Calculated properties

With SevenNet-l3i5 (machine-learned potential), we obtain for LaCu2In (Fm-3m) an energy of formation of -0.29 eV per atom.
With MACE-MPA-0+D3(BJ) (machine-learned potential), we obtain for GaInSSe (P63mc) an energy of formation of -0.56 eV per atom.
With PET-OMat-S (machine-learned potential), we obtain for a free-standing 2D crystal of GaSeTeTl (P-3m1) (1 layer) (remark: doubtful: it includes the strain energy of another functional's geometry) an energy of formation of -0.23 eV per atom.
With GGA-PBEsol, we obtain for In3O12Y5 (P1) an energy of formation of -2.84 eV per atom.